## C22H18O8Zn (C2, monoclinic)
r2SCAN+rVV10 results
average Bader volume per Zn atom: 10.2 Å3
average Bader volume per H atom: 5.0 Å3
average Bader volume per C atom: 10.1 Å3
average Bader volume per O atom: 16.2 Å3

## SrBiSb (P21/m)
r2SCAN+rVV10 results
average Bader volume per Sr atom: 20.4 Å3
average Bader volume per Bi atom: 38.2 Å3
average Bader volume per Sb atom: 39.3 Å3